{"compound": "WNi7", "space_group": "I4/mmm", "method": "hybrid DFT (HSE06)", "remark": "doubtful: it includes the strain energy of another functional's geometry", "enthalpy of formation [eV per atom]": 0.17}
{"compound": "Ta7Ni", "space_group": "I4/mmm", "system": "pressure: 3 GPa", "method": "DFT (LDA)", "density of states N(E) averaged over approximately E_F ± 0.2 eV [states/eV per atom]": 0.736}
{"compound": "HgVS2", "space_group": "Pmc21", "system": "FM", "method": "HSE06+D3(BJ)", "net magnetization [μB per atom]": 0.31}
{"compound": "Ga6P2BiSb3", "space_group": "P3m1", "method": "r2SCAN+D3(BJ)", "enthalpy of formation [eV per atom]": -0.17}
{"compound": "SrB2PbO6", "space_group": "R-3", "system": "+3% biaxial strain in the (0001) plane", "method": "hybrid DFT (HSE06)", "calculated band gap E_g [eV]": 3.53}
{"compound": "H8TiN2F6", "space_group": "P-3m1", "system": "pressure: 1 GPa", "method": "DD-r2SCANH", "calculated smallest direct gap [eV]": 10.28, "median optical transition energy [eV]": 18.64}
{"compound": "Ag3VS3Te", "space_group": "R3m", "method": "hybrid DFT (HSE06)", "calculated band gap E_g [eV]": 1.59}
{"compound": "LuMn2Sn2", "space_group": "I4/mmm", "system": "biaxially strained by -4.5% in the (100) plane", "method": "HISS", "remark": "not the ground state", "calculated band gap E_g [eV]": 0.00}
{"compound": "BaAg2SiO3Se", "space_group": "Cmm2", "method": "hybrid DFT (HSE06)", "electron effective mass m* [m0]": 0.35}
{"compound": "MgSiO3", "space_group": "P21/c", "method": "DFT (LDA)", "electron effective mass m* [m0]": 0.43}
{"compound": "cubic SrTiO3", "method": "hybrid DFT (HSE06)", "a-axis lattice constant [angstrom]": 3.898, "volumetric mass density [g/cm3]": 5.145, "average nearest-neighbor distance [angstrom]": 2.110, "min. Sr–1NN distance [angstrom]": 2.756, "longest Sr–neighbour distance in the first coordination sphere [angstrom]": 2.756, "experiment": "a = 3.9 Å (cubic), density = 5.1 g/cm³ (synthetic, specific gravity)"}
{"compound": "AcCuF6", "space_group": "R-3m", "method": "mBJ", "remark": "not the ground state", "maximum site-projected spin moment [μB]": 1.292}
{"compound": "ordered HfTa0.5Nb0.5Cr4", "space_group": "P-4m2", "method": "MACE-MPA-0 (machine-learned potential)", "c44 [GPa]": 81.14, "Poisson's ratio from the Hill-averaged bulk and shear moduli": 0.344, "longitudinal sound velocity v_l (polycrystalline) [km/s]": 5.467, "transverse sound velocity v_t of the polycrystalline aggregate [km/s]": 2.667, "Debye temperature (elastic) [K]": 365.3}
{"compound": "HfTaS2Se2", "system": "nanosheet", "method": "DFT-PBEsol", "WF [eV]": 5.04}
{"compound": "WMo2ReS8", "system": "nanosheet, uniaxial strain of -2% parallel to the shortest primitive vector", "method": "DFT (r2SCAN)", "density of states N(E) averaged over approximately E_F ± 0.2 eV [states/eV per atom]": 0.423, "strain-induced change in total energy [meV per atom]": 4.111, "uniaxial stress as force per unit width (positive for tension) [N/m]": -1.869}
{"compound": "ZrPdHg2", "space_group": "P4/mmm", "method": "PET-OMat-S (machine-learned potential)", "volume per atom [A^3/atom]": 20.3}
{"compound": "ordered Rb0.8Cs0.2H", "space_group": "R-3m", "method": "hybrid DFT (HSE06)", "volume per atom [A^3/atom]": 28.3}
{"compound": "Pt2Si", "space_group": "P-62m", "system": "+3% shear strain between [1-100] and [11-20]", "method": "MACE-MPA-0 (machine-learned potential)", "strain-induced change in total energy [meV per atom]": -0.008, "τ_shear [GPa]": 0.064}
{"compound": "Ag2CuPO4", "space_group": "P1", "system": "uniaxial strain ε = +1.6% along [001]", "method": "DFT (r2SCAN)", "electron effective mass m* [m0]": 0.93}
{"compound": "Pb2CdSnS4", "space_group": "R-3m", "method": "hybrid DFT (HSE06)", "enthalpy of formation [eV per atom]": -0.52}
{"compound": "LiBa2O6Br", "space_group": "Fm-3m", "method": "r2SCAN+D3(BJ)", "calculated band gap E_g [eV]": 1.11}
{"compound": "Ce4CuPt3In2", "space_group": "Amm2", "method": "MS1", "volume per atom [A^3/atom]": 22.2}
{"compound": "C2H7N3Se2", "space_group": "P-1", "method": "rVV10", "bulk modulus B_0 [GPa]": 23}
{"compound": "CS2", "space_group": "Cmce", "system": "pressure: 2 GPa", "method": "DD-r2SCANH", "calculated smallest direct gap [eV]": 4.569}